Computed values

- GeAsSe (space group Pnna), interstitial K: r2SCAN+rVV10 (remark: this charge state isn't settled) distance from the K atom to its nearest neighbour, Se (charge +1) 2.87 Å, distance from the K atom to its nearest neighbour, Se (charge -1) 2.91 Å